DFT results

* rhombohedral Zn3In2Se6 (R3): HSE06 hybrid DFT calculated widest gap in the density of states around E_F 1.880 eV, calculated energy of the lowest unoccupied state relative to the highest occupied state 1.880 eV
* trigonal SrLa3Al8 (P3m1), substitutional Zn on the Al site (site 1 of 4), 1 out of 24: SCAN+rVV10 average DOS within approximately ±0.4 eV of the Fermi level 0.568 states/eV per atom
* monoclinic CaSe2O5 (C2/c), (001) surface, slab thickness = 8.0 Å: r²SCAN+D3(BJ) ionization energy 6.61 eV
* monoclinic Ti2NbC (C2/m), (010) surface, slab thickness = 10.6 Å: r2SCAN meta-GGA E_vac − E_F 3.25 eV